r2SCAN meta-GGA run on CsNaOsO₄ (I4̄) finished: energy offset between the first and second valence bands = 2.10 eV